Relaxed structures from a DFT study of Pd on Al's site in Al4Sb3As (P-43m)

They can include metastable forms and reference structures, such as a clean host or a free molecule. Learned potentials proposed many of the starting structures, and made any amorphous part.

A periodic cell (Al47As12PdSb36, charge -2, atomic moments summing to 0.6 μB), relaxed in r2SCAN+rVV10:
96
Lattice="6.0351 12.0703 6.0351 6.0351 6.0351 -12.0703 -6.0351 12.0703 -6.0351" pbc="T T T"
Pd 1.363 19.466 -16.707
Sb 0.012 15.129 -15.1
Sb 3.019 24.121 -15.078
Al 1.517 16.715 -13.572
Sb 3.043 9.053 -12.07
As 0 12.078 -12.074
As 6.034 12.064 -12.064
Sb 3.002 15.085 -12.079
As 0.015 18.116 -12.104
As 6.043 18.097 -12.06
Sb 3.027 21.135 -12.101
Al 1.458 19.565 -10.654
Al 4.606 10.617 -10.58
Al 1.435 13.53 -10.611
Al 4.583 16.648 -10.632
Al -1.423 16.673 -10.637
Al 4.581 22.694 -10.633
Sb 3.055 6.046 -9.066
Sb 0.005 9.062 -9.053
Sb 6.136 9.07 -9.138
Sb 2.994 12.076 -9.051
Sb 6.027 15.079 -9.054
Sb 3.015 18.11 -9.063
Sb 0.005 21.122 -9.061
Sb 6.041 21.133 -9.054
Sb 3.023 24.153 -9.051
Sb -3.027 12.072 -9.025
Sb -0.036 15.073 -9.037
Al 4.664 7.543 -7.557
Al 1.441 10.634 -7.464
Al 7.433 10.625 -7.489
Al 4.574 13.512 -7.479
Al 1.442 16.648 -7.501
Al 7.483 16.649 -7.491
Al 4.589 19.557 -7.488
Al 1.448 22.7 -7.486
Al 7.499 22.692 -7.471
Al 4.608 25.617 -7.499
Al -1.514 13.549 -7.405
Sb 3.028 9.036 -6.057
As 0.012 18.1 -6.055
Sb 3.025 3.028 -6.038
As 0.005 6.043 -6.037
Sb -3.02 9.084 -6.027
As -0.016 12.069 -6.02
As 6.016 12.081 -6.011
Sb 3.011 15.09 -6.031
Sb 9.033 15.069 -6.031
As 6.042 18.111 -6.036
Sb 3.024 21.134 -6.034
Sb -3.096 15.052 -5.904
Al 10.635 16.671 -4.654
Al 1.47 7.475 -4.585
Al 4.572 10.616 -4.591
Al 1.425 13.527 -4.578
Al 7.465 13.519 -4.58
Al -1.46 16.649 -4.616
Al 4.586 16.665 -4.59
Al 1.45 19.54 -4.612
Al 7.503 19.562 -4.586
Al 4.583 22.716 -4.575
Al -1.463 10.643 -4.527
Sb -3.017 12.151 -3.076
Sb -0.001 3.015 -2.997
Sb -3.015 6.046 -3.018
Sb 3.021 6.01 -3.019
Sb 0.012 9.034 -3.023
Sb 3.012 12.074 -3.016
Sb -0.02 15.096 -3.005
Sb 6.037 15.106 -3.008
Sb 3.026 18.119 -3.014
Sb 0.009 21.098 -3.047
Al 4.589 7.474 -1.46
Al -1.458 13.466 -1.462
Al 1.445 16.661 -1.455
Al 7.505 16.685 -1.457
Al -1.458 19.556 -1.463
Al 1.476 4.552 -1.397
Al -1.436 7.482 -1.435
Al 1.441 10.614 -1.447
Al 4.585 13.524 -1.445
Al 4.582 19.58 -1.433
Al 1.393 22.69 -1.445
Sb 3.018 9.043 -0.006
As 6.039 12.077 0.007
Sb 3.021 15.1 0.007
As 0 18.115 -0.003
Al 4.584 10.614 1.447
Al 1.44 13.513 1.439
Al 1.449 19.573 1.446
Al 1.453 7.464 1.455
Al 7.491 13.529 1.464
Al 4.605 16.661 1.461
Sb 2.998 12.072 2.995
Al 4.588 13.467 4.589
As 5.992 12.031 5.969

A periodic cell (Al47As12PdSb36, atomic moments summing to 0.6 μB), relaxed in r2SCAN+rVV10:
96
Lattice="6.0351 12.0703 6.0351 6.0351 6.0351 -12.0703 -6.0351 12.0703 -6.0351" pbc="T T T"
Pd 1.408 19.35 -16.687
Sb 3.009 12.089 -15.091
Sb -0.013 15.149 -15.118
Sb 3.018 24.113 -15.077
Sb 3.065 18.288 -15.032
Al 1.429 16.737 -13.557
Al 4.589 13.507 -13.509
Al 4.575 25.588 -13.52
Al 4.668 19.608 -13.431
As 6.039 12.041 -12.057
As -0.008 12.092 -12.082
Sb 3.006 15.116 -12.105
As 6.036 24.162 -12.06
As -0.011 18.107 -12.041
As 6.05 18.088 -12.042
Sb 3.034 21.14 -12.026
Al 4.648 10.528 -10.623
Al 1.464 13.51 -10.636
Al 7.485 13.493 -10.609
Al -1.458 16.645 -10.604
Al 4.577 16.646 -10.615
Al 1.452 19.553 -10.608
Al 7.471 19.564 -10.622
Al 4.594 22.723 -10.595
Al 7.478 25.625 -10.62
Sb -0.005 9.075 -9.063
Sb 3.06 12.026 -9.067
Sb 6.02 15.066 -9.054
Sb 8.999 18.075 -9.099
Sb 6.14 8.926 -9.049
Sb 0.001 15.065 -9.043
Sb 3.013 18.095 -9.044
Sb -0.006 21.106 -9.036
Sb 6.032 21.131 -9.043
Sb 3.015 24.164 -9.034
Al 10.542 19.529 -7.553
Al 4.59 7.456 -7.483
Al 1.459 10.611 -7.483
Al 7.487 10.587 -7.473
Al -1.458 13.494 -7.47
Al 4.59 13.494 -7.474
Al 1.444 16.639 -7.475
Al 7.461 16.645 -7.489
Al 4.582 19.552 -7.481
Al 1.446 22.693 -7.478
Al 7.48 22.708 -7.478
Al 4.593 25.636 -7.493
As 11.955 18.12 -6.133
Sb 3.004 3.037 -6.039
As -0.014 6.057 -6.035
Sb 3.02 9.032 -6.026
Sb -3.052 9.111 -6.042
As 6.029 12.042 -6.028
As 0.023 12.075 -6.041
Sb 3.023 15.077 -6.03
Sb 9.019 15.069 -6.041
As -0.003 18.077 -6.027
As 6.027 18.105 -6.036
Sb 3.013 21.122 -6.033
Sb 9.045 21.116 -6.049
Sb -3.028 14.962 -5.906
Al 1.433 7.471 -4.56
Al 4.585 10.603 -4.575
Al -1.489 10.7 -4.603
Al 1.456 13.517 -4.57
Al 7.468 13.506 -4.586
Al -1.448 16.616 -4.568
Al 4.585 16.661 -4.581
Al 10.59 16.684 -4.649
Al 1.442 19.54 -4.591
Al 7.472 19.559 -4.59
Al 4.576 22.712 -4.596
Sb 2.991 5.985 -2.962
Sb -0.041 9.088 -3.018
Sb 3.021 12.063 -3.006
Sb 0.043 15.111 -2.986
Sb 6.031 15.089 -3.015
Sb 3.033 18.131 -3.009
Sb 9.043 18.108 -3.03
Sb -0.011 21.107 -3.035
Sb 3 24.141 -3.019
Al 7.471 16.677 -1.452
Al 1.38 22.726 -1.465
Al 1.436 4.487 -1.371
Al 4.583 7.452 -1.431
Al 1.449 10.614 -1.44
Al 4.586 13.522 -1.44
Al 1.475 16.692 -1.427
Al 4.579 19.602 -1.435
Sb 3.009 9.03 0
As 6.031 12.071 0.002
Sb 3.022 15.097 0.013
Al 4.578 10.611 1.437
Al 7.478 13.526 1.446
Al 4.591 16.673 1.456
Sb 6.016 15.078 3.021

A periodic cell (Al23As6PdSb18, charge +1), relaxed in HSE06:
48
Lattice="-6.0351 -6.0351 6.0351 -6.0351 6.0351 6.0351 -6.0351 0 -12.0703" pbc="T T T"
Sb -9.103 -0.087 -8.986
Al -7.486 1.405 -7.536
Al -10.662 -1.555 -7.358
As -6.012 0.036 -6.069
Sb -9.043 3.03 -6.085
As -12.07 -0.001 -6.01
Sb -8.937 -3.059 -5.856
Pd -10.619 -4.735 -4.798
Al -10.592 1.456 -4.588
Al -4.592 1.498 -4.606
Al -7.366 -1.398 -4.545
Sb -11.964 -3.156 -3.148
Sb -3.065 0.005 -3.054
Sb -15.05 -0.06 -2.971
Sb -9.002 0.016 -3.036
Sb -12.069 3.027 -3.018
Al -10.515 -1.527 -1.53
Al -7.462 1.47 -1.451
Al -10.631 4.686 -1.548
Al -4.561 -1.446 -1.433
Al -13.466 1.403 -1.426
As -11.976 -0.05 -0.069
Sb -9.047 3.09 -0.082
Sb -8.993 -3.027 0.009
As -6.026 0.005 0.005
As -0.22 -0.036 0.019
Al -13.499 -1.412 1.355
Al -10.561 1.455 1.391
Al -7.501 4.598 1.444
Al -7.437 -1.457 1.469
Al -4.605 1.431 1.504
Sb -15.023 0.193 2.936
Sb -12.096 -2.965 2.998
Sb -9.029 -0.005 2.999
Sb -11.983 3.015 3.002
Sb -6.059 3.038 3.033
Sb -6.027 -3.074 3.056
Al -7.576 -4.593 4.565
Al -10.617 -1.438 4.579
Al -7.484 1.44 4.589
Al -13.415 1.499 4.61
Al -4.647 4.625 4.643
Sb -9.097 -3.033 6.048
As -12.06 -0.015 6.048
Sb -9.095 2.951 6.04
Al -7.464 -1.503 7.446
Al -10.607 1.395 7.516
Al -7.587 4.503 7.507

A periodic cell (Al23As6PdSb18, net moment 1 μB), relaxed in HSE06:
48
Lattice="-6.0351 -6.0351 6.0351 -6.0351 6.0351 6.0351 -6.0351 0 -12.0703" pbc="T T T"
Sb -9.082 -0.044 -9.004
Al -7.53 1.462 -7.477
Al -10.63 -1.54 -7.408
As -12.056 -0.017 -6.012
As -6.1 0.007 -6.029
Sb -9.083 3.08 -6.031
Sb -9.065 -3.174 -5.939
Pd -10.637 -4.847 -4.617
Al -13.452 -1.546 -4.589
Al -7.503 -1.503 -4.572
Al -10.611 1.465 -4.574
Al -4.646 1.479 -4.608
Sb -3.088 0.004 -3.082
Sb -11.972 -3.168 -3.045
Sb -15.011 -0.056 -3.01
Sb -9.047 -0.009 -3.025
Sb -12.07 3.079 -3.043
Al -10.591 -1.501 -1.476
Al -13.475 1.449 -1.464
Al -7.491 1.467 -1.472
Al -10.65 4.693 -1.492
Al -4.571 -1.44 -1.446
Sb -9.061 3.076 -0.06
Sb -9.033 -3.004 0.041
As -12.02 0.002 -0.033
As -6.038 0.017 -0.015
Al -13.546 -1.35 1.424
Al -1.463 -1.397 1.415
Al -10.589 1.473 1.428
Al -7.496 4.59 1.448
Al -7.46 -1.426 1.467
Al -4.593 1.432 1.472
Sb -12.111 -2.955 3.004
Sb -6.023 -3.033 3.012
Sb -9.037 0.021 3.023
Sb -12.032 3.021 3.028
Sb -6.048 3.017 3.014
Sb -15.003 0.193 3.091
Al -7.58 -4.576 4.486
Al -10.612 -1.439 4.589
Al -7.472 1.45 4.607
Al -13.405 1.508 4.702
As -6.162 -5.981 5.912
Sb -9.066 -3.033 6.031
Sb -9.049 3.019 6.046
As -12.019 -0.005 6.091
Al -10.552 1.43 7.526
Al -10.668 -1.401 10.612

A periodic cell (Al23As6PdSb18, charge -1, net moment 2 μB), relaxed in HSE06 with forces of up to 0.12 eV/Å left:
48
Lattice="-6.0351 -6.0351 6.0351 -6.0351 6.0351 6.0351 -6.0351 0 -12.0703" pbc="T T T"
Sb -9.046 -0.02 -9.041
Al -7.46 1.486 -7.532
Al -10.598 -1.478 -7.432
As -6.042 0.028 -6.054
Sb -9.049 3.038 -6.052
As -12.064 0.008 -6.024
Sb -9.076 -3.045 -5.919
Pd -10.666 -4.711 -4.664
Al -13.471 -1.48 -4.56
Al -7.475 -1.432 -4.597
Al -10.609 1.473 -4.577
Al -4.597 1.474 -4.609
Sb -11.947 -3.057 -3.065
Sb -3.052 0.006 -3.054
Sb -6.035 -3.009 -3.011
Sb -15.06 -0.023 -2.986
Sb -9.039 0.013 -3.015
Sb -12.086 3.037 -3.016
Al -4.576 -1.456 -1.457
Al -10.616 -1.443 -1.454
Al -7.481 1.465 -1.454
Al -10.617 4.64 -1.492
Al -13.538 1.482 -1.407
Sb -9.03 -3 0.005
As -12.062 0.014 0.006
As -6.029 -0.001 -0.008
Sb -9.065 3.037 -0.025
Al -4.57 1.431 1.449
Al -7.464 -1.451 1.467
Al -13.553 -1.399 1.46
Al -10.615 1.466 1.454
Al -7.495 4.575 1.451
Sb -12.078 -2.991 3.011
Sb -6.024 -3.026 3.043
Sb -9.048 0.003 3.02
Sb -15.084 0.112 3.021
Sb -6.035 2.993 2.994
Al -7.509 -4.624 4.561
Al -10.607 -1.455 4.599
Al -13.487 1.445 4.618
Al -7.482 1.451 4.591
Al -4.632 4.585 4.583
Sb -9.032 -3.026 6.038
Sb -9.08 2.988 6.042
As -6.125 5.984 5.966
As -12.053 -0.01 6.066
Al -7.502 4.575 7.447
Al -10.602 1.423 7.523

A periodic cell (Al23As6PdSb18, charge -2, net moment 1 μB), relaxed in HSE06 with forces of up to 0.15 eV/Å left:
48
Lattice="-6.0351 -6.0351 6.0351 -6.0351 6.0351 6.0351 -6.0351 0 -12.0703" pbc="T T T"
Sb -9.04 -0.004 -9.041
Al -7.5 1.531 -7.492
Al -10.544 -1.505 -7.429
As -6.063 0.029 -6.051
Sb -9.054 -3.121 -5.952
As -12.05 -0.029 -6.017
Sb -9.082 3.06 -6.016
Pd -10.681 -4.696 -4.636
Al -7.5 -1.472 -4.637
Al -10.615 1.464 -4.579
Al -4.604 1.463 -4.617
Al -13.46 -1.509 -4.514
Sb -3.046 0.004 -3.063
Sb -11.986 -3.101 -3.012
Sb -6.044 -3.005 -3.005
Sb -15.048 -0.009 -2.995
Sb -9.058 -0.024 -3.026
Sb -12.057 3.059 -3.046
Al -10.671 -1.46 -1.453
Al -4.568 -1.462 -1.46
Al -7.499 1.448 -1.475
Al -10.61 4.668 -1.5
Al -13.503 1.52 -1.444
Sb -9.041 -2.993 0.005
As -12.066 0.032 0.01
As -6.032 -0.001 -0.019
Sb -9.075 3.031 -0.032
Al -1.436 -1.412 1.397
Al -4.565 1.426 1.439
Al -7.493 4.556 1.448
Al -13.565 -1.372 1.477
Al -7.468 -1.449 1.464
Al -10.623 1.469 1.463
Sb -12.084 -2.997 3.003
Sb -6.018 -3.014 3.038
Sb -9.047 0.006 3.029
Sb -15.092 0.139 3.014
Sb -6.024 2.985 2.998
Al -7.497 -4.624 4.554
Al -10.609 -1.467 4.601
Al -13.497 1.439 4.622
Al -7.464 1.437 4.609
Al -4.628 4.609 4.579
Sb -9.023 -3.028 6.038
As -6.089 6.021 5.956
As -12.05 -0.014 6.068
Sb -9.061 2.997 6.051
Al -10.598 1.427 7.524

A periodic cell (Al23As6PdSb18, charge -3), relaxed in HSE06:
48
Lattice="-6.0351 -6.0351 6.0351 -6.0351 6.0351 6.0351 -6.0351 0 -12.0703" pbc="T T T"
Sb -8.999 0.034 -9.073
Al -10.511 -1.43 -7.454
Al -7.431 1.562 -7.53
As -6.019 0.043 -6.063
As -12.047 0.007 -6.021
Sb -9.043 3.041 -6.018
Sb -9.115 -3.037 -5.938
Al -7.499 -1.433 -4.663
Pd -10.682 -4.651 -4.639
Al -10.607 1.486 -4.569
Al -4.57 1.462 -4.614
Al -13.467 -1.44 -4.485
Sb -11.958 -3.03 -3.06
Sb -6.075 -2.996 -3.003
Sb -15.075 0.029 -2.966
Sb -9.05 -0.004 -3.01
Sb -3.014 0.015 -3.037
Sb -12.058 3.042 -3.005
Al -4.569 -1.466 -1.464
Al -7.486 1.45 -1.452
Al -10.557 4.631 -1.475
Al -10.698 -1.42 -1.44
Al -13.552 1.559 -1.382
Sb -9.04 -2.984 -0.017
As -6.018 -0.005 -0.006
Sb -9.065 2.998 0.021
As -12.097 0.046 0.051
Al -4.542 1.443 1.426
Al -7.472 -1.456 1.469
Al -13.564 -1.399 1.533
Al -10.64 1.465 1.496
Al -7.479 4.554 1.466
Sb -12.049 -3.02 3.023
Sb -9.049 0.003 3.041
Sb -15.135 0.087 2.995
Sb -5.999 2.985 3.003
Sb -6.01 -2.988 3.061
Al -7.442 -4.632 4.607
Al -10.598 -1.47 4.62
Al -13.541 1.387 4.585
Al -7.464 1.452 4.607
Al -4.613 4.599 4.61
As -6.036 6.013 6.01
Sb -8.99 -3.004 6.055
As -12.052 -0.01 6.076
Sb -9.066 2.997 6.058
Al -7.441 4.606 7.439
Al -10.619 1.442 7.537

A periodic cell (Al23As6PdSb18, charge +3), relaxed in HSE06:
48
Lattice="-6.0351 -6.0351 6.0351 -6.0351 6.0351 6.0351 -6.0351 0 -12.0703" pbc="T T T"
Sb -9.06 -0.062 -9.003
Al -7.468 1.381 -7.496
Sb -9.027 3.012 -6.073
As -12.061 0.027 -6.033
As -6.032 0.007 -6.015
Sb -9.056 -3.081 -5.93
Pd -10.658 -4.756 -4.709
Al -10.599 1.463 -4.58
Al -4.618 1.493 -4.574
Al -7.445 -1.43 -4.522
Sb -11.933 -3.135 -3.117
Sb -15.024 -0.067 -3.024
Sb -9.025 0.022 -3.019
Sb -3.051 -0.005 -3.041
Sb -12.082 3.022 -3.002
Al -10.519 -1.455 -1.456
Al -10.681 4.636 -1.463
Al -4.581 -1.434 -1.434
Al -13.501 1.384 -1.446
Al -7.455 1.467 -1.436
Sb -9.027 -3.043 0.02
As -12.019 -0.021 -0.04
As -6.025 -0.001 0.001
Sb -9.034 3.073 -0.046
Al -13.507 -1.413 1.365
Al -10.582 1.452 1.396
Al -7.478 4.62 1.443
Al -1.494 -1.485 1.471
Al -7.451 -1.438 1.451
Al -4.587 1.42 1.478
Sb -6.015 -3.061 3.002
Sb -12.102 -2.961 3.026
Sb -9.036 0.003 2.993
Sb -15.075 0.121 2.995
Sb -12.01 2.994 3.007
Sb -6.059 3.01 2.997
Al -7.533 -4.553 4.542
Al -4.667 -1.489 4.635
Al -10.6 -1.428 4.579
Al -7.487 1.454 4.571
Al -13.418 1.496 4.654
As -6.15 5.966 5.942
Sb -9.072 -3.048 6.038
Sb -9.059 2.991 6.019
As -12.032 -0.017 6.052
Al -7.427 -1.485 7.403
Al -10.575 1.413 7.493
Al -10.605 -1.461 10.598

A periodic cell (Al23As6PdSb18, charge +2, net moment 1 μB), relaxed in HSE06:
48
Lattice="-6.0351 -6.0351 6.0351 -6.0351 6.0351 6.0351 -6.0351 0 -12.0703" pbc="T T T"
Sb -9.086 -0.068 -8.989
Al -7.474 1.394 -7.511
Al -10.694 -1.514 -7.395
Sb -9.034 3.021 -6.075
As -12.071 0.023 -6.015
As -6.02 0.024 -6.037
Sb -9.01 -3.061 -5.896
Pd -10.652 -4.727 -4.735
Al -10.596 1.461 -4.578
Al -4.598 1.5 -4.587
Al -7.407 -1.413 -4.528
Sb -11.948 -3.116 -3.111
Sb -15.042 -0.057 -2.997
Sb -9.011 0.026 -3.024
Sb -3.055 0.004 -3.041
Sb -12.081 3.024 -3.003
Al -10.511 -1.481 -1.482
Al -10.66 4.656 -1.499
Al -4.573 -1.435 -1.429
Al -13.489 1.391 -1.427
Al -7.458 1.475 -1.442
Sb -9.039 3.087 -0.063
Sb -9.006 -3.026 0.019
As -0.16 -0.062 -0.043
As -11.997 -0.03 -0.047
As -6.028 0.007 0.005
Al -13.503 -1.414 1.36
Al -10.568 1.461 1.397
Al -7.492 4.61 1.445
Al -1.523 -1.506 1.484
Al -7.445 -1.444 1.464
Al -4.601 1.432 1.495
Sb -6.024 -3.061 3.031
Sb -12.098 -2.958 3.013
Sb -9.035 0.003 3
Sb -15.058 0.153 2.965
Sb -11.996 3.009 3.006
Sb -6.064 3.028 3.018
Al -7.555 -4.566 4.56
Al -10.611 -1.429 4.581
Al -13.426 1.504 4.629
Al -7.491 1.452 4.583
Al -4.604 4.59 4.598
Sb -9.089 -3.033 6.049
As -12.053 -0.01 6.048
Sb -9.077 2.981 6.035
Al -7.449 -1.489 7.425
Al -10.598 1.409 7.504

A periodic cell (Al23As6PdSb18, charge -1), relaxed in HSE06:
48
Lattice="-6.0351 -6.0351 6.0351 -6.0351 6.0351 6.0351 -6.0351 0 -12.0703" pbc="T T T"
Sb -9.075 -0.027 -9.004
Al -10.572 -1.567 -7.41
Al -7.571 1.499 -7.432
Sb -9.017 -3.224 -5.989
As -12.04 -0.058 -6.005
As -6.111 0.009 -6.025
Sb -9.117 3.102 -6.001
Pd -10.647 -4.764 -4.608
Al -7.511 -1.537 -4.612
Al -10.612 1.452 -4.576
Al -4.648 1.473 -4.614
Al -13.441 -1.581 -4.544
Sb -3.082 0.002 -3.086
Sb -12.042 3.096 -3.075
Sb -12.018 -3.212 -2.977
Sb -9.064 -0.055 -3.035
Sb -15.003 -0.048 -3.016
Al -10.639 -1.525 -1.467
Al -7.509 1.448 -1.495
Al -13.44 1.483 -1.507
Al -10.642 4.718 -1.504
Al -4.56 -1.449 -1.446
Sb -9.07 3.067 -0.07
Sb -9.034 -2.996 0.046
As -12.027 0.014 -0.034
As -6.038 0.018 -0.022
Al -1.441 -1.359 1.403
Al -13.569 -1.318 1.442
Al -10.596 1.474 1.432
Al -7.497 4.569 1.446
Al -7.458 -1.424 1.47
Al -4.587 1.431 1.466
Sb -12.12 -2.959 2.992
Sb -6.016 -3.027 3.01
Sb -9.039 0.023 3.03
Sb -12.038 3.023 3.036
Sb -6.038 3.012 3.023
Sb -15.036 0.226 3.076
Al -7.563 -4.583 4.487
Al -10.616 -1.451 4.59
Al -7.455 1.431 4.624
Al -13.426 1.499 4.694
As -6.135 -5.953 5.918
Sb -9.057 -3.036 6.028
As -12.025 -0.01 6.088
Sb -9.031 3.021 6.057
Al -10.551 1.427 7.526
Al -10.674 -1.372 10.615

A periodic cell (Al23As6PdSb18, charge +1), relaxed in HSE06:
48
Lattice="-6.0351 -6.0351 6.0351 -6.0351 6.0351 6.0351 -6.0351 0 -12.0703" pbc="T T T"
Sb -9.068 -0.044 -8.996
Al -7.518 1.438 -7.455
Al -10.647 -1.518 -7.41
Sb -9.01 -3.128 -5.961
As -12.064 -0.01 -6.011
As -6.058 0.016 -6.018
Sb -9.073 3.046 -6.032
Pd -10.686 -4.668 -4.662
Al -13.472 -1.511 -4.591
Al -7.466 -1.463 -4.556
Al -10.611 1.454 -4.572
Al -4.613 1.486 -4.583
Sb -12.008 -3.116 -2.998
Sb -15.047 -0.041 -3.018
Sb -9.041 -0.004 -3.022
Sb -3.05 0.005 -3.044
Sb -12.071 3.043 -3.029
Al -13.48 1.42 -1.472
Al -7.481 1.466 -1.46
Al -10.671 4.672 -1.494
Al -10.574 -1.467 -1.447
Al -4.573 -1.437 -1.438
Sb -9.054 3.085 -0.064
Sb -9.028 -3.013 0.03
As -12.025 0.005 -0.025
As -6.033 0.011 -0.005
Al -13.531 -1.384 1.397
Al -10.588 1.479 1.419
Al -7.491 4.6 1.445
Al -7.457 -1.433 1.467
Al -1.479 -1.446 1.454
Al -4.587 1.425 1.477
Sb -12.106 -2.961 3.01
Sb -6.025 -3.038 3.026
Sb -9.044 0.016 3.01
Sb -15.088 0.154 2.978
Sb -12.024 3.021 3.023
Sb -6.056 3.009 3.007
Al -7.531 -4.577 4.551
Al -10.61 -1.44 4.586
Al -7.482 1.445 4.598
Al -13.459 1.5 4.631
Al -4.601 4.589 4.566
Sb -9.063 -3.034 6.044
As -12.056 -0.003 6.048
Sb -9.057 3.007 6.043
As -6.117 6 5.961
Al -10.594 1.431 7.503

A periodic cell (Al23As6PdSb18, charge +1), relaxed in DD-RSH-CAM:
48
Lattice="-6.0351 -6.0351 6.0351 -6.0351 6.0351 6.0351 -6.0351 0 -12.0703" pbc="T T T"
Sb -9.104 -0.09 -8.984
Al -7.485 1.406 -7.537
Al -10.662 -1.558 -7.353
As -6.012 0.037 -6.071
Sb -9.045 3.031 -6.087
As -12.07 -0.001 -6.009
Sb -8.933 -3.06 -5.854
Pd -10.61 -4.732 -4.799
Al -10.593 1.455 -4.589
Al -4.595 1.499 -4.608
Al -7.365 -1.397 -4.546
Sb -11.964 -3.164 -3.155
Sb -3.066 0.007 -3.055
Sb -15.05 -0.063 -2.969
Sb -9.003 0.015 -3.036
Sb -12.069 3.027 -3.018
Al -10.632 4.691 -1.551
Al -10.518 -1.531 -1.534
Al -7.462 1.469 -1.451
Al -4.562 -1.446 -1.432
Al -13.466 1.402 -1.424
As -11.975 -0.053 -0.071
Sb -9.048 3.091 -0.084
Sb -8.993 -3.027 0.009
As -6.026 0.006 0.005
As -0.221 -0.032 0.027
Al -13.501 -1.41 1.353
Al -10.563 1.454 1.388
Al -7.5 4.598 1.444
Al -7.436 -1.457 1.468
Al -4.605 1.429 1.505
Sb -15.022 0.196 2.933
Sb -12.098 -2.963 2.998
Sb -9.029 -0.004 2.998
Sb -11.983 3.015 3.001
Sb -6.058 3.039 3.034
Sb -6.027 -3.075 3.056
Al -7.574 -4.596 4.568
Al -10.618 -1.437 4.58
Al -7.482 1.44 4.59
Al -13.415 1.498 4.61
Al -4.652 4.632 4.649
Sb -9.097 -3.032 6.049
As -12.061 -0.016 6.048
Sb -9.096 2.949 6.041
Al -7.461 -1.504 7.448
Al -10.608 1.392 7.516
Al -7.587 4.502 7.506

A periodic cell (Al23As6PdSb18, net moment 1 μB), relaxed in DD-RSH-CAM:
48
Lattice="-6.0351 -6.0351 6.0351 -6.0351 6.0351 6.0351 -6.0351 0 -12.0703" pbc="T T T"
Sb -9.078 -0.05 -9.004
Al -7.522 1.459 -7.48
Al -10.629 -1.542 -7.399
As -12.056 -0.017 -6.011
As -6.097 0.003 -6.033
Sb -9.08 3.077 -6.039
Sb -9.063 -3.177 -5.923
Pd -10.634 -4.858 -4.616
Al -13.446 -1.547 -4.585
Al -7.501 -1.499 -4.574
Al -10.614 1.468 -4.58
Al -4.651 1.478 -4.613
Sb -3.09 0.005 -3.087
Sb -11.96 -3.173 -3.046
Sb -15.015 -0.06 -3.006
Sb -9.051 -0.008 -3.026
Sb -12.076 3.073 -3.04
Al -10.595 -1.501 -1.474
Al -13.48 1.445 -1.456
Al -7.49 1.469 -1.471
Al -10.65 4.698 -1.502
Al -4.57 -1.439 -1.443
Sb -9.064 3.079 -0.062
Sb -9.035 -3.003 0.041
As -12.021 0 -0.032
As -6.04 0.016 -0.017
Al -1.457 -1.397 1.408
Al -13.553 -1.346 1.42
Al -10.592 1.473 1.424
Al -7.493 4.589 1.447
Al -7.459 -1.427 1.465
Al -4.593 1.426 1.469
Sb -12.114 -2.952 2.999
Sb -6.023 -3.032 3.015
Sb -9.038 0.022 3.023
Sb -12.031 3.024 3.026
Sb -6.041 3.015 3.012
Sb -14.997 0.214 3.091
Al -7.582 -4.576 4.487
Al -10.614 -1.441 4.592
Al -7.468 1.451 4.61
Al -13.399 1.516 4.708
As -6.169 -5.976 5.908
Sb -9.065 -3.033 6.036
As -12.02 -0.006 6.09
Sb -9.05 3.016 6.051
Al -10.556 1.428 7.526
Al -10.677 -1.399 10.619

A periodic cell (Al23As6PdSb18, charge -1, net moment 2 μB), relaxed in DD-RSH-CAM with forces of up to 0.17 eV/Å left:
48
Lattice="-6.0351 -6.0351 6.0351 -6.0351 6.0351 6.0351 -6.0351 0 -12.0703" pbc="T T T"
Sb -9.046 -0.02 -9.041
Al -7.459 1.486 -7.531
Al -10.599 -1.477 -7.431
As -6.042 0.028 -6.054
Sb -9.049 3.038 -6.052
As -12.064 0.008 -6.024
Sb -9.076 -3.045 -5.919
Pd -10.667 -4.712 -4.665
Al -13.471 -1.479 -4.561
Al -7.474 -1.431 -4.598
Al -10.61 1.472 -4.578
Al -4.598 1.473 -4.61
Sb -11.947 -3.057 -3.065
Sb -3.052 0.006 -3.055
Sb -6.035 -3.009 -3.011
Sb -15.06 -0.023 -2.986
Sb -9.039 0.013 -3.015
Sb -12.086 3.037 -3.016
Al -4.577 -1.455 -1.456
Al -10.617 -1.442 -1.453
Al -7.48 1.464 -1.453
Al -10.618 4.641 -1.491
Al -13.537 1.481 -1.406
Sb -9.03 -3 0.005
As -12.062 0.014 0.006
As -6.029 -0.001 -0.008
Sb -9.065 3.037 -0.025
Al -4.571 1.43 1.448
Al -7.494 4.576 1.45
Al -7.463 -1.45 1.466
Al -13.552 -1.398 1.46
Al -10.616 1.465 1.453
Sb -12.078 -2.991 3.011
Sb -6.024 -3.026 3.043
Sb -9.048 0.003 3.02
Sb -15.084 0.112 3.021
Sb -6.035 2.993 2.994
Al -7.508 -4.625 4.562
Al -10.608 -1.455 4.599
Al -13.486 1.444 4.619
Al -7.481 1.45 4.591
Al -4.632 4.585 4.584
Sb -9.032 -3.026 6.038
Sb -9.08 2.987 6.042
As -6.125 5.984 5.966
As -12.053 -0.01 6.066
Al -7.501 4.576 7.447
Al -10.603 1.423 7.523
